Computed values

ωB97X-D3(BJ) run on ligand redistribution RhF₆(g) + AlH(CH₃)₂(g) → RhHF₅(g) + Al(CH₃)₂F(g) (remark: a species has a lower, rearranged form) finished: reaction entropy at 298 K and 1 bar = 44.8 J/(mol K), zero-point contribution to the reaction enthalpy = 1.6 kJ/mol
r2SCAN+rVV10 run on SiMe3(NMe2) adsorbed on bare Co(0001), coverage 1.19 per nm², intact finished: shortest bond from adsorbate N to surface Co = 2.24 Å, largest change in Si-N bond length on adsorption = 0.080 Å, largest change in C-N bond length on adsorption = 0.032 Å, largest change in Si-C bond length on adsorption = -0.011 Å